When RuCoRh (Pmm2, #25) is calculated with optPBE-vdW, the calculated band gap is 0.00 eV. When the RbBaHgBi (1 1 0) surface (F-43m, #216) (8.9 Å film) is calculated with r²SCAN, the calculated band gap is 0.57 eV. We ran HSE on ordered In$_{2}$Se$_{0.5}$S$_{0.5}$ (Pm, #6) and found that its calculated band gap is 0.00 eV. When the RhIr$_{2}$Te$_{6}$ (1 0 0) surface (C2/m, #12) (10.0 Å film) is calculated with LDA, the calculated band gap is 0.00 eV.